Relaxed structures from a DFT study of randomly placed Si atoms on Zr sites in ZrN (Fm-3m); 5.8 per 100 lattice sites, or 12% of the Zr sites

They can include metastable forms, forms that only their symmetry keeps from distorting, and reference structures, such as a clean host or a free molecule. Many lattices were held, and may come from another functional. Learned potentials proposed many of the starting structures, and made any amorphous part.

A periodic cell (104 N, 12 Si and 92 Zr atoms), relaxed in PBEsol with the lattice free:
208
Lattice="6.7927 -9.0549 6.7993 -11.2972 -6.7792 -0.0083 4.5135 -6.784 -11.3078" pbc="T T T"
N -4.507 -15.976 -9.072
Zr -4.499 -13.55 -9.051
Zr 0.015 -13.577 -9.055
N -4.518 -11.331 -9.065
N 0.019 -11.306 -9.067
N -2.264 -13.596 -9.039
Zr -2.255 -11.281 -9.01
Zr 2.247 -11.311 -9.048
Zr -0.015 -9.04 -9.031
Zr 4.482 -9.042 -9.04
N 2.244 -8.804 -9.048
Si 2.307 -6.838 -9.048
N 4.289 -6.786 -9.036
N 2.259 -6.789 -7.06
Zr -2.275 -18.074 -6.787
N 0.025 -18.114 -6.787
Zr -4.529 -15.852 -6.754
N -2.258 -15.854 -6.799
Zr 0.019 -15.872 -6.787
N -4.511 -13.585 -6.801
Zr -2.255 -13.573 -6.794
N 0.023 -13.583 -6.794
Zr 2.282 -13.57 -6.77
N 4.54 -13.584 -6.781
Zr 6.782 -13.567 -6.776
N -6.782 -11.296 -6.784
Zr -4.509 -11.315 -6.778
N 2.261 -11.32 -6.779
Zr 4.559 -11.332 -6.776
N 6.78 -11.307 -6.827
Zr 2.287 -9.059 -6.815
N 4.519 -9.055 -6.787
Zr -0.022 -6.77 -6.806
Zr 4.527 -6.773 -6.758
Zr 2.244 -4.523 -6.785
N 2.299 -15.845 -6.749
N -2.255 -11.319 -6.74
Zr -0.01 -11.309 -6.748
Zr -2.278 -9.05 -6.745
N -0.001 -9.042 -6.4
N -4.539 -9.024 -6.247
Si 0.311 -8.815 -4.591
N 0.003 -20.37 -4.514
Zr 2.305 -20.388 -4.534
N -2.251 -18.102 -4.511
Zr -0.037 -18.123 -4.518
N 2.505 -18.11 -4.473
N 6.567 -18.095 -4.491
N 4.54 -16.092 -4.489
N 0.006 -15.867 -4.5
N -4.528 -15.835 -4.507
Zr -2.256 -15.841 -4.539
Zr 2.289 -15.845 -4.5
Zr 6.786 -15.839 -4.452
Zr -4.533 -13.566 -4.511
Zr 0.001 -13.621 -4.521
N 2.286 -13.592 -4.482
Zr 4.55 -13.569 -4.514
N 6.794 -13.592 -4.51
Zr 9.028 -13.617 -4.506
Zr -2.213 -11.391 -4.534
Zr -6.802 -11.344 -4.529
N -0.01 -11.298 -4.51
Zr 2.227 -11.348 -4.517
N 4.525 -11.32 -4.498
Zr 6.797 -11.347 -4.497
N -4.506 -11.148 -4.485
N 2.086 -9.033 -4.495
Zr 4.522 -9.034 -4.518
N 0.025 -6.995 -4.534
N 4.514 -6.806 -4.483
Zr -2.267 -6.697 -4.54
Zr 2.296 -6.731 -4.478
N -4.531 -6.545 -4.52
Zr -0.022 -4.523 -4.508
N 2.237 -4.507 -4.498
Si 4.563 -18.115 -4.441
Si -4.39 -9.332 -4.434
N -6.775 -9.05 -4.409
N -2.561 -9.065 -4.405
N -2.26 -13.588 -4.199
N 9.046 -15.846 -4.14
N -0.129 -9.042 -2.784
Si -1.929 -9.003 -2.732
Si -6.603 -9.045 -2.584
N -4.765 -9.044 -2.598
N 4.54 -18.096 -2.482
N 0.011 -18.112 -2.251
Zr 2.284 -18.12 -2.26
Zr -4.561 -15.801 -2.25
N 2.29 -15.845 -2.252
N -2.243 -15.688 -2.259
N -4.374 -13.568 -2.267
N -0.257 -13.593 -2.266
N 4.487 -13.585 -2.256
Zr 0.046 -11.324 -2.272
N 2.257 -11.307 -2.272
N -6.777 -10.934 -2.29
N -9.005 -9.027 -2.293
N -2.278 -7.295 -2.29
N -6.75 -7.161 -2.307
Zr -4.523 -6.785 -2.27
N 2.255 -6.781 -2.269
N 0.011 -4.475 -2.264
Zr 2.262 -4.505 -2.254
Zr -0.065 -2.215 -2.263
Zr 0.018 -20.355 -2.241
Zr -2.24 -18.098 -2.246
Zr 0.057 -15.873 -2.218
Zr 4.5 -15.862 -2.207
N 6.96 -15.843 -2.239
Si -2.15 -13.855 -2.188
N 9.05 -13.717 -2.245
Zr 2.233 -13.565 -2.23
Zr 6.78 -13.599 -2.235
Zr -4.557 -11.327 -2.225
Zr 4.479 -11.322 -2.229
N 6.771 -11.306 -2.24
N -2.267 -10.697 -2.204
Zr 2.228 -9.051 -2.212
N 4.481 -9.033 -2.233
Zr 4.51 -6.791 -2.223
Zr 0.013 -6.734 -2.249
Zr -2.277 -4.456 -2.241
Si -2.233 -10.824 -0.382
N -2.257 -13.664 -0.309
N -3.969 -11.288 -0.051
Zr -9.004 -8.99 -0.076
N -6.776 -9.034 -0.053
N -2.265 -18.111 0.007
Zr 0.016 -18.105 0.023
Zr -2.246 -15.873 0.031
N -4.515 -15.829 0.007
N 0.005 -15.832 0.025
Zr 2.261 -15.839 0.035
Zr -0.026 -13.557 0.007
Zr 4.505 -13.59 0.028
N 6.782 -13.575 0.022
Zr -4.483 -13.533 -0.02
Zr -6.777 -11.282 -0.004
N -0.473 -11.274 -0.047
Zr 2.235 -11.305 -0.002
N 4.479 -11.3 0.027
Zr 6.772 -11.329 0.024
N -2.247 -9.103 0.046
Zr -4.536 -9.048 0.031
Zr 0.011 -9.016 0.044
Zr 4.518 -9.011 0.014
N -9.035 -6.784 -0.002
Zr -6.751 -6.845 -0.035
N -4.496 -6.819 -0.006
Zr -2.252 -6.785 -0.031
N 0.006 -6.772 0.023
Zr 2.264 -6.79 0.002
N 4.518 -6.767 0.021
Zr -4.514 -4.535 -0.023
N -2.277 -4.512 0.025
Zr -0.049 -4.522 -0.039
N -6.761 -4.241 0.018
N -0.01 -2.252 0.003
Zr -2.268 -2.237 0.005
N 4.513 -15.85 0.054
N 2.277 -9.043 0.247
N 2.274 -4.483 0.206
N 2.256 -13.557 0.33
Si 2.087 -9.055 2.089
Si 2.244 -4.223 2.063
Zr -4.387 -11.32 2.236
Zr -0.025 -11.32 2.23
Zr 4.535 -6.761 2.238
Zr -2.308 -18.103 2.272
Zr -4.461 -15.806 2.277
N -2.245 -15.839 2.283
Zr -0.01 -15.795 2.254
Si 2.235 -13.797 2.279
N -4.472 -13.57 2.261
Zr -2.223 -13.553 2.265
N 4.262 -13.564 2.284
N 0.28 -13.544 2.273
N -7.235 -11.324 2.262
N -2.226 -11.293 2.316
Zr 4.481 -11.342 2.265
N 6.743 -11.307 2.282
N 2.245 -10.911 2.275
Zr -6.724 -9.089 2.26
N -4.455 -9.051 2.254
Zr -2.223 -9.056 2.321
N 0.218 -9.048 2.258
N 2.282 -7.207 2.277
N -2.234 -6.78 2.253
Zr 0.041 -6.772 2.27
N 0.4 -4.525 2.25
N 4.473 -9.053 2.391
N 2.271 -13.577 4.24
Si 4.196 -9.053 4.164
N -4.489 -15.837 4.513
Zr -2.198 -15.838 4.54
Zr -4.503 -13.6 4.517
N -2.241 -13.574 4.5
Zr 0.036 -13.545 4.542
Zr 2.248 -11.33 4.52
N 4.486 -10.961 4.537
N 2.415 -9.064 4.486
N 4.522 -7.259 4.536
Zr -2.222 -11.335 4.58
Zr 0.045 -9.063 4.556
N 0.025 -11.327 4.712
Zr 6.789 -9.05 6.775

A periodic cell (104 N, 12 Si and 92 Zr atoms), relaxed in PBEsol with the lattice free:
208
Lattice="6.7764 -9.0557 6.8066 -11.2813 -6.7855 -0.0045 4.5002 -6.7724 -11.3011" pbc="T T T"
N -4.507 -15.973 -9.067
Zr -4.501 -13.554 -9.057
N -2.268 -13.589 -9.062
Zr 0.004 -13.574 -9.057
N -4.522 -11.325 -9.052
N 0.01 -11.301 -9.056
Zr -2.261 -11.273 -9.005
Zr 2.234 -11.299 -9.036
Zr -0.028 -9.032 -9.024
Zr 4.477 -9.024 -9.041
N 2.232 -8.797 -9.044
Si 2.271 -6.843 -9.046
N 4.28 -6.776 -9.034
N 2.249 -6.786 -7.057
Zr -2.281 -18.077 -6.78
N 0.013 -18.106 -6.777
Zr -4.532 -15.854 -6.752
Zr 0.011 -15.863 -6.782
N -2.259 -15.848 -6.813
N -4.511 -13.58 -6.793
Zr -2.267 -13.564 -6.813
N 0.003 -13.571 -6.775
Zr 2.27 -13.562 -6.759
N 4.522 -13.572 -6.769
Zr 6.76 -13.554 -6.761
N -6.78 -11.3 -6.776
Zr -4.519 -11.302 -6.771
N 2.246 -11.314 -6.766
Zr 4.54 -11.321 -6.768
N 6.76 -11.3 -6.806
Zr 2.278 -9.056 -6.809
N 4.504 -9.049 -6.778
Zr -0.028 -6.763 -6.805
Zr 4.515 -6.772 -6.756
Zr 2.237 -4.519 -6.782
N 2.286 -15.836 -6.734
N -2.265 -11.314 -6.732
Zr -0.017 -11.297 -6.745
Zr -2.303 -9.037 -6.723
N -0.007 -9.032 -6.399
N -4.552 -9.024 -6.311
Si 0.299 -8.791 -4.598
N -0.013 -20.361 -4.502
Zr 2.277 -20.376 -4.513
N -2.26 -18.092 -4.496
Zr -0.052 -18.11 -4.506
N 2.488 -18.102 -4.456
N 6.549 -18.087 -4.474
N 4.517 -16.067 -4.476
N -0.014 -15.857 -4.493
N -4.527 -15.831 -4.498
Zr -2.265 -15.818 -4.539
Zr 2.267 -15.835 -4.482
Zr -4.519 -13.561 -4.507
N -2.269 -13.577 -4.527
Zr -0.033 -13.609 -4.498
N 2.264 -13.585 -4.478
Zr 4.528 -13.564 -4.504
N 6.77 -13.581 -4.498
Zr 9.003 -13.603 -4.495
Zr -6.782 -11.357 -4.507
Zr -2.246 -11.374 -4.542
N -0.033 -11.307 -4.508
Zr 2.204 -11.344 -4.505
N 4.507 -11.311 -4.489
Zr 6.779 -11.335 -4.488
N -4.522 -11.131 -4.476
N 2.074 -9.03 -4.493
Zr 4.514 -9.027 -4.502
N 0.027 -6.973 -4.536
N 4.509 -6.802 -4.479
Zr -2.272 -6.708 -4.543
Zr 2.296 -6.731 -4.484
N -4.523 -6.552 -4.513
Zr -0.015 -4.52 -4.505
N 2.239 -4.51 -4.494
Si 4.529 -18.111 -4.45
Zr 6.765 -15.831 -4.445
Si -4.589 -9.289 -4.405
N -6.586 -9.058 -4.352
N -2.668 -9.03 -4.39
N 9.019 -15.838 -4.131
N -0.159 -9.037 -2.817
Si -1.964 -8.988 -2.75
N 4.515 -18.093 -2.475
N -4.824 -9.052 -2.452
Si -6.716 -9.057 -2.351
N -4.069 -13.541 -2.25
N -0.455 -13.546 -2.25
Zr 0.024 -11.322 -2.272
N 2.242 -11.301 -2.261
N -6.771 -11.039 -2.268
N -8.757 -9.035 -2.302
N -2.269 -7.269 -2.28
N -6.744 -7.035 -2.292
Zr -4.524 -6.793 -2.254
N 2.268 -6.784 -2.267
N 0.016 -4.485 -2.263
Zr 2.264 -4.519 -2.253
Zr -0.048 -2.215 -2.263
Zr -0.001 -20.361 -2.231
Zr -2.25 -18.098 -2.232
N -0.003 -18.1 -2.241
Zr 2.264 -18.107 -2.227
Zr 4.479 -15.862 -2.197
Zr -4.552 -15.821 -2.232
Zr 0.034 -15.848 -2.209
N 2.277 -15.843 -2.24
N 6.96 -15.834 -2.229
N -2.254 -15.698 -2.231
N 9.02 -13.699 -2.234
Zr 2.237 -13.56 -2.226
N 4.466 -13.582 -2.245
Zr 6.757 -13.587 -2.225
Zr -4.556 -11.312 -2.215
Zr 4.461 -11.308 -2.219
N 6.742 -11.301 -2.229
N -2.271 -10.685 -2.201
Zr 2.215 -9.053 -2.215
N 4.458 -9.036 -2.224
Zr 4.495 -6.779 -2.213
Zr 0.014 -6.74 -2.244
Zr -2.261 -4.474 -2.24
Si -2.259 -13.895 -1.955
Si -2.229 -10.808 -0.377
N -6.763 -9.039 -0.24
N -2.265 -13.7 -0.148
Zr -9.003 -8.989 -0.071
N -2.272 -18.137 0.018
Zr 0.003 -18.109 0.018
N -4.516 -15.836 0.029
N -0.005 -15.833 0.04
Zr 2.243 -15.832 0.039
Zr -0.015 -13.556 0.015
Zr 4.491 -13.588 0.041
N 6.761 -13.575 0.032
Zr -4.506 -13.537 0.015
Zr -6.765 -11.31 0.003
N -3.956 -11.29 -0.04
N -0.475 -11.276 -0.036
Zr 2.216 -11.305 0.009
N 4.465 -11.299 0.037
Zr 6.757 -11.329 0.043
Zr -4.526 -9.049 0.006
Zr 4.508 -9.015 0.017
N -9.022 -6.782 -0.007
Zr -6.745 -6.824 -0.031
N -4.488 -6.809 -0.006
Zr -2.244 -6.783 -0.017
N 0.006 -6.776 0.027
Zr 2.254 -6.8 0.013
N 4.489 -6.779 0.034
Zr -4.502 -4.527 -0.012
N -2.266 -4.514 0.03
Zr -0.042 -4.525 -0.038
N -6.752 -4.26 0.018
N -0.014 -2.255 0.001
Zr -2.256 -2.241 0
Zr -2.249 -15.926 0.07
N 4.495 -15.842 0.059
N -2.238 -9.094 0.052
Zr 0.014 -9.017 0.068
N 2.27 -4.487 0.202
N 2.276 -9.048 0.264
N 2.245 -13.553 0.363
Si 2.237 -4.223 2.049
Si 2.105 -9.06 2.12
Zr -4.382 -11.315 2.238
Zr -0.026 -11.323 2.248
Zr -6.713 -9.094 2.232
Zr 4.525 -6.756 2.244
Zr -2.277 -18.116 2.278
Zr -4.456 -15.826 2.291
N -2.237 -15.84 2.298
Zr -0.001 -15.808 2.28
Si 2.238 -13.799 2.286
N -4.474 -13.577 2.274
Zr -2.23 -13.557 2.263
N 0.252 -13.562 2.285
N 4.25 -13.567 2.296
N -7.236 -11.333 2.267
N -2.223 -11.297 2.322
Zr 4.478 -11.344 2.279
N 6.757 -11.313 2.292
N 2.249 -10.923 2.286
N -4.448 -9.052 2.259
Zr -2.231 -9.058 2.327
N 0.221 -9.053 2.272
N 2.275 -7.203 2.287
N -2.238 -6.781 2.261
Zr 0.037 -6.777 2.277
N 0.402 -4.529 2.251
N 4.455 -9.056 2.399
Si 4.208 -9.046 4.181
N 2.267 -13.588 4.263
N -4.508 -15.842 4.52
Zr -2.199 -15.828 4.549
Zr -4.499 -13.601 4.528
N -2.239 -13.574 4.512
Zr 2.245 -11.338 4.529
N 4.501 -10.974 4.545
N 2.416 -9.07 4.477
N 4.511 -7.236 4.537
Zr 0.031 -13.561 4.552
Zr -2.227 -11.337 4.587
Zr 0.041 -9.063 4.566
N 0.022 -11.326 4.756
Zr 6.772 -9.054 6.779

A periodic cell (104 N, 12 Si and 92 Zr atoms), relaxed in PBEsol with the lattice free:
208
Lattice="-11.3108 -0.0019 -6.7771 -4.5223 9.0492 9.0353 4.5358 9.073 -9.0527" pbc="T T T"
N -6.761 9.05 -13.593
Zr -4.493 9.06 -13.603
N -9.034 4.542 -11.306
Zr -9.014 6.767 -11.313
N -6.76 6.791 -11.302
Zr -4.498 6.764 -11.334
N -9.024 9.05 -11.295
Zr -6.769 9.079 -11.294
Zr -2.226 9.057 -11.335
N 0.03 9.058 -11.294
Zr -9.012 11.341 -11.285
N -6.763 11.328 -11.333
Zr -4.52 11.337 -11.298
N -4.5 9.056 -11.005
Zr -9.043 4.522 -9.069
N -6.798 4.529 -9.054
Zr -2.25 6.752 -9.083
N -4.498 7.016 -9.051
Si -4.401 8.875 -9.11
N -2.486 9.031 -9.076
N 2.251 9.05 -9.073
N -6.636 9.056 -9.051
Zr -6.787 11.311 -9.095
Zr -2.216 11.328 -9.064
N -9.05 6.802 -9.048
Zr -6.74 6.785 -9.012
Zr -0.007 9.031 -9.034
Zr -9.052 9.065 -9.023
N -9.047 11.339 -9.041
N -4.506 11.284 -8.96
Zr -8.985 13.61 -9.039
N -6.751 13.549 -8.524
N -4.516 9.163 -7.221
Si -4.482 10.968 -7.191
N -11.286 2.264 -6.803
Zr -9.01 2.277 -6.798
N -6.77 2.287 -6.793
Zr -6.751 4.547 -6.792
N -9.007 4.552 -6.777
N -3.991 4.565 -6.769
N -11.293 6.793 -6.764
Zr -9.024 6.829 -6.778
N -6.767 6.826 -6.764
Zr -4.489 6.803 -6.796
N 2.254 6.767 -6.777
Zr -11.313 9.04 -6.755
Zr -6.78 9.048 -6.816
Zr 2.261 9.04 -6.799
N -9.05 9.065 -6.763
Zr -2.227 9.068 -6.818
N 0.014 9.06 -6.774
N -11.295 11.315 -6.785
Zr -9.093 11.329 -6.796
N -2.721 11.31 -6.795
Zr 0.006 11.309 -6.806
N 2.244 11.305 -6.827
N -6.269 11.384 -6.764
Si -6.327 13.231 -6.772
N -9.107 13.573 -6.8
N -4.587 13.583 -6.786
Zr -2.31 13.571 -6.793
Zr -8.989 15.812 -6.808
N -6.764 15.914 -6.798
Zr -0.052 6.829 -6.72
Si -2.203 4.34 -6.37
N -2.282 6.782 -6.267
N -6.737 13.547 -5.004
N -2.25 4.189 -4.581
Zr -9.007 13.563 -4.569
N -9.03 15.841 -4.563
Zr -6.762 15.831 -4.568
Zr -11.297 2.246 -4.519
N -9.019 2.267 -4.505
Zr -6.756 2.279 -4.529
N -4.292 2.259 -4.536
N -11.298 4.506 -4.53
Zr -9.016 4.545 -4.493
N -6.792 4.522 -4.506
Zr -4.532 4.477 -4.538
Zr 0.039 4.543 -4.511
Zr -11.321 6.778 -4.533
N -9.019 6.806 -4.511
Zr -6.735 6.787 -4.522
N 0.062 6.805 -4.506
N -4.436 7.333 -4.549
Si -2.61 7.265 -4.548
N -2.26 9.006 -4.49
Zr 0.05 9.042 -4.528
Zr -8.936 9.077 -4.493
N -6.556 9.062 -4.465
N -9.01 11.317 -4.542
Zr -2.319 11.305 -4.511
N -0.006 11.325 -4.543
Zr -11.226 11.353 -4.525
N -11.326 13.602 -4.542
Zr -4.503 13.587 -4.489
N -2.254 13.569 -4.535
Zr 0.008 13.608 -4.534
Zr -11.288 15.831 -4.537
N -4.501 15.829 -4.536
N -11.209 9.072 -4.441
N -4.519 10.962 -4.41
Zr -6.747 11.33 -4.447
Si -4.766 9.159 -4.183
N -2.296 6.772 -2.846
Si -11.593 9.08 -2.695
N -2.23 2.242 -2.65
N -4.523 9.061 -2.401
Zr 0.014 2.246 -2.295
N -6.783 2.265 -2.261
Zr -4.511 2.255 -2.269
Zr -11.31 4.472 -2.301
N -9.031 4.521 -2.272
N -4.505 4.524 -2.295
Zr -2.248 4.535 -2.317
N 0.003 4.526 -2.284
N -6.779 6.791 -2.271
Zr -0.046 6.805 -2.287
N -11.343 7.298 -2.295
N -9.045 9.076 -2.262
N 0.017 9.057 -2.261
N -11.347 10.889 -2.292
Zr -9.031 11.313 -2.277
N -2.23 11.322 -2.289
Zr 0.004 11.308 -2.285
Zr -11.296 13.602 -2.276
N -9.04 13.581 -2.258
Zr -6.775 13.57 -2.333
Zr -2.284 13.566 -2.272
N 0.019 13.594 -2.268
N -6.771 15.844 -2.258
Zr -4.524 15.834 -2.262
N -2.24 15.835 -2.262
Zr 0.038 15.886 -2.316
Zr -6.784 4.543 -2.248
Zr -9.093 6.827 -2.239
Zr -4.494 6.811 -2.187
Zr -6.769 9.044 -2.157
Zr -2.251 9.077 -2.207
Zr -4.491 11.307 -2.154
N -4.521 13.585 -2.221
N -6.765 11.312 -1.986
Si -6.825 11.608 -0.185
N -6.792 13.426 -0.094
N -4.501 2.258 -0.013
Zr -2.26 2.258 -0.027
N -6.798 4.503 0.01
Zr -4.506 4.542 -0.031
N -2.263 4.528 -0.014
Zr -0.025 4.546 -0.037
Zr -9.07 4.601 -0.034
N -13.558 6.788 -0.005
Zr -11.31 6.814 0.005
N -9.052 6.823 0.008
Zr -6.787 6.77 -0.006
N -4.541 6.794 0.048
Zr -13.546 9.048 0.048
Zr -9.058 9.038 -0.036
N -11.305 9.074 0.048
Zr -4.546 9.057 -0.012
N -13.514 11.309 -0.007
Zr -11.29 11.309 -0.017
N -8.664 11.343 0.018
Zr -2.206 11.328 -0.026
Zr -9.02 13.616 0.009
Zr -4.559 13.595 0.015
N -2.293 13.57 0.016
Zr -0.046 13.581 -0.002
N -4.532 15.822 0.014
Zr -2.294 15.826 0.001
N 0.015 15.854 -0.026
Zr -2.27 6.816 0.081
N -6.797 9.029 0.303
N -5.038 11.314 0.338
N -2.271 9.095 0.468
N -4.548 4.516 2.242
Zr -2.272 4.493 2.243
N -2.265 6.754 2.247
Si -7.052 8.876 2.173
N -13.539 9.033 2.248
Si -2.593 9.495 2.216
N -2.306 11.258 2.239
Zr -9.029 11.378 2.25
Zr -4.507 6.741 2.257
Zr -9.084 6.803 2.254
N -6.78 7.077 2.286
Zr -11.264 9.105 2.29
N -8.852 9.09 2.257
N -4.401 9.374 2.25
Si -4.981 11.183 2.27
N -4.902 13.524 2.293
Zr -2.275 13.563 2.275
N -6.734 11.488 2.542
N -2.158 9.087 3.982
N -6.76 9.257 4.236
N -4.688 11.308 4.225
N -2.281 4.518 4.492
Zr -6.788 6.758 4.531
N -4.519 6.803 4.486
Zr -2.249 6.767 4.486
N -11.302 9.043 4.517
Zr -9.057 9.039 4.538
Zr -4.51 9.061 4.525
Si -6.803 11.283 4.47
Zr -2.282 11.361 4.514
Zr -6.769 9.04 6.778
N -4.525 9.053 6.778
Zr -4.527 9.049 9.001

A periodic cell (104 N, 12 Si and 92 Zr atoms), relaxed in PBEsol with the lattice free:
208
Lattice="0.0137 -9.0389 9.0037 -4.5124 9.0618 9.0198 -13.5518 -2.258 -2.2696" pbc="T T T"
N -9.03 -2.272 -0.544
N -13.536 -2.015 -0.06
Si -13.565 -0.099 -0.101
Zr -11.275 -2.269 -0.039
N -6.791 -0.015 -0.024
N -13.515 0.041 1.778
N -13.56 -4.518 2.23
Zr -11.279 -4.5 2.241
N -6.791 -2.271 2.225
Zr -4.538 -2.254 2.235
Zr -13.529 -2.231 2.243
N -11.287 -2.242 2.236
Zr -9.043 -2.225 2.249
Zr -11.287 0.012 2.231
Zr -6.771 -0.015 2.226
Zr -2.258 0.005 2.232
Zr -9.061 2.246 2.243
N -11.304 2.259 2.247
Zr -4.498 2.253 2.249
N -2.252 -2.257 2.269
N -4.518 -0.006 2.267
Zr -13.542 2.264 2.272
N -6.758 2.264 2.267
N -9.011 0.018 2.505
N -9.033 -4.516 2.562
Zr -2.222 2.262 4.416
Zr -11.33 -6.834 4.482
N -9.049 -6.62 4.486
Si -9.042 -4.779 4.487
Zr -13.526 -4.495 4.492
N -11.007 -4.54 4.498
N -7.064 -4.548 4.488
Zr -4.48 -4.531 4.509
N -2.256 -4.506 4.499
N -13.554 -2.259 4.507
N -4.505 -2.266 4.483
Zr -11.277 -2.227 4.477
Zr -6.771 -2.242 4.501
Zr -2.258 -2.239 4.502
N -9.023 -1.932 4.465
Zr -13.546 -0.001 4.502
N -11.043 0.029 4.468
Si -9.001 0.003 4.473
N -6.983 0.013 4.501
Zr -4.473 0.012 4.529
N -2.242 0.007 4.479
N -9.015 2.034 4.503
Zr -15.775 2.241 4.466
Zr -11.275 2.239 4.475
Zr -6.773 2.276 4.516
N -4.518 2.259 4.512
N -15.789 4.537 4.496
Zr -13.553 4.545 4.518
Zr -9.049 4.53 4.513
N -6.768 4.519 4.501
Zr -4.49 4.498 4.53
N -13.53 2.28 4.723
N -13.567 -6.779 4.944
N -15.845 -0.023 5.186
N -9.028 -4.548 6.449
N -9.03 0.019 6.534
N -2.232 -7.025 6.73
N -6.777 -6.779 6.746
Zr -4.504 -6.794 6.743
Zr -11.263 -4.506 6.737
Zr -6.751 -4.531 6.737
N -4.491 -4.503 6.747
Zr -2.253 -4.543 6.742
Zr -13.512 -2.319 6.733
N -11.259 -2.276 6.721
N -6.782 -2.273 6.741
Zr -9.033 -2.237 6.716
Zr -4.517 -2.238 6.747
Zr -11.29 -0.017 6.726
N -13.621 0.052 6.743
N -11.548 2.255 6.739
Zr -15.815 4.488 6.738
N -9.01 4.525 6.745
Zr -18.035 6.729 6.715
N -15.645 6.729 6.735
N -9.012 -9.162 6.76
N -11.348 -6.87 6.776
Zr -9.003 -6.828 6.762
Si -13.827 -6.489 6.788
N -13.666 -4.671 6.768
Zr -6.759 -0.003 6.762
N -4.491 0.016 6.768
Zr -2.236 0.035 6.798
Si -15.365 0.411 6.835
N -15.524 2.193 6.766
Zr -9.039 2.285 6.753
Zr -4.496 2.255 6.813
Si -13.423 2.448 6.765
N -13.533 4.253 6.763
Zr -11.247 4.538 6.756
Zr -6.778 4.508 6.765
N -4.511 4.504 6.778
Zr -8.972 6.764 6.778
Zr -4.501 6.789 6.78
N -13.495 -9.013 6.923
Si -11.734 -8.633 6.853
N -2.226 -2.276 7.025
N -6.787 2.28 6.967
N -15.777 0.033 8.6
N -11.526 -8.999 8.669
N -2.216 -9.041 8.749
N -13.557 -6.812 8.685
N -13.512 2.271 8.706
Zr -9.013 -9.031 8.975
Zr -4.494 -9.035 8.995
N -9.014 -6.782 8.992
Zr -6.75 -6.788 8.987
N -4.488 -6.786 8.999
Zr -2.254 -6.81 8.97
Zr -11.282 -6.731 9.033
Zr -13.522 -4.5 9.041
N -11.278 -4.504 8.999
Zr -9.022 -4.531 8.999
N -6.755 -4.504 9.004
Zr -4.508 -4.531 8.985
N -2.11 -4.34 9.017
Zr -15.807 -2.258 8.959
N -13.538 -2.256 9.011
Zr -11.264 -2.253 8.958
N -9 -2.261 8.984
N -4.243 -2.288 9.008
Zr -6.771 -2.242 8.999
Si -2.346 -2.196 9.003
N -2.218 -0.359 9.011
Zr -13.478 0.006 9.031
N -11.274 0.009 9.003
Zr -9.029 0.013 9.016
Zr -4.543 -0.008 8.999
N -6.794 0.242 9.02
Zr -15.786 2.327 9.047
Zr -11.283 2.284 9
N -8.752 2.275 9.006
Si -6.775 2.26 9.026
N -4.899 2.277 9.02
N -6.768 4.344 9.013
Zr -18.031 4.542 9.001
Zr -13.534 4.55 8.968
N -11.298 4.548 8.987
Zr -9.041 4.531 8.994
Zr -4.556 4.544 9.01
N -15.775 4.552 8.978
Zr -11.308 6.791 8.966
N -9.019 6.802 9.016
Zr -6.747 6.817 8.996
N -4.508 6.781 9.026
N -2.243 -2.261 11.023
Zr -15.806 0.022 11.101
N -6.778 2.275 11.056
N -15.78 -6.758 11.221
N -1.966 -6.772 11.208
N -9.012 -4.506 11.247
N -15.796 -2.255 11.218
Zr -13.55 -2.223 11.243
Zr -9.036 -2.238 11.245
N -6.773 -2.249 11.246
N -9.022 0.007 11.248
Zr -6.76 0.01 11.24
N -4.506 0.02 11.243
Zr -4.516 2.268 11.22
Zr -11.307 4.542 11.243
Zr -15.795 -4.499 11.291
N -13.544 -4.479 11.286
Zr -11.291 -4.499 11.262
Zr -6.741 -4.497 11.262
N -4.498 -4.505 11.262
Zr -2.253 -4.519 11.28
N -11.292 -2.245 11.32
Zr -4.517 -2.241 11.255
N -13.539 0.006 11.267
Zr -11.296 -0.003 11.275
N -15.8 2.302 11.27
Zr -13.536 2.263 11.268
N -11.298 2.282 11.27
Zr -9.057 2.265 11.252
N -9.029 4.538 11.265
Zr -6.773 4.54 11.277
N -4.504 4.551 11.271
N -11.291 -4.16 13.524
N -9.268 -2.256 13.523
Zr -6.743 -2.263 13.504
Zr -15.833 -2.184 13.503
N -4.506 -2.247 13.511
N -11.307 -0.31 13.528
Zr -18.042 0.036 13.481
Zr -13.609 0.036 13.524
Zr -9.024 0.029 13.505
Zr -4.484 0.047 13.513
Zr -11.273 2.255 13.513
N -9.008 2.279 13.504
Zr -6.76 2.266 13.541
N -4.52 2.285 13.496
Zr -4.5 4.53 13.471
Si -11.175 -2.232 13.75
N -6.759 0.003 13.728
N -13.54 -2.22 13.906
N -15.846 0.015 14.164
N -11.222 -2.23 15.596
Si -13.885 -1.858 15.708
Si -6.745 0.006 15.739
N -6.732 -1.994 15.763
Zr -11.25 0.024 15.763
N -8.757 0.005 15.753
N -4.736 0.029 15.755
